## GaTiMg2 (space group P4/mmm), V_Ti⁰, 32-atom cell
PBEsol+DMFT results
maximum long-time d-shell magnetic moment in the paramagnetic phase: 0.492 μB
largest instantaneous d-shell magnetic moment: 1.813 μB

## NiBa2Te4O10Cl2 (space group P-1)
PBEsol+DMFT results
maximum long-time d-shell magnetic moment in the paramagnetic phase: 1.869 μB
largest instantaneous d-shell magnetic moment: 1.905 μB